At the B1WC level, ordered AlP0.8Sb0.2 (I-4, no. 82) ((001) plane strained biaxially by -4.5%, remaining dimensions unchanged) shows a theoretical electronic band gap of 1.80 eV.
According to HSE06, Zr3C2P (P63/mmc, no. 194) has a theoretical electronic band gap of 0.00 eV.
At the evGW0@r2SCAN level, ZnTe (P6422) shows a theoretical electronic band gap of 1.47 eV. As measured, ZnTe (phase not stated) has a band gap of 2.26 eV (300 K, direct; zincblende and wurtzite not distinguished).
At the PBEsol+SOC level, HgNa2Rb2As2 (R-3m, no. 166) shows a theoretical electronic band gap of 0.53 eV.
At the HISS+SOC level, PbBaSO6 (P312, no. 149) shows a theoretical electronic band gap of 4.18 eV.
At the vdW-DF2 level, Ba4PI4Br (C2/m, no. 12) shows a theoretical electronic band gap of 1.60 eV.
At the LDA (VWN) level, HfVS3Se (P3m1, no. 156) shows a theoretical electronic band gap of 0.00 eV.
At the HSE06 level, RhNaK2I4Br2 (C2/m, no. 12) shows a theoretical electronic band gap of 2.27 eV.